crystal & case & theory & remark & quadrupole coupling C_Q of ⁶⁷Zn [MHz] & field-gradient asymmetry η \\
\hline
low-density a-InGaZnO$_4$ model with ρ = 5.24 g·cm⁻³ & Zn atom (bonded to 4 O; 2.99 Å from the defect) at an O vacancy (charge 0; the missing O was bonded to 1 In, 1 Ga and 1 Zn; nearest metals Ga at 1.5 Å, Zn at 1.7 Å, In at 2.3 Å, Zn at 3.0 Å and Zn at 3.2 Å) & DFT (r2SCAN) & such values missed their lab check; a learned potential made the glass; the structure isn't a minimum in HSE06 & -16.5 & 0.59 \\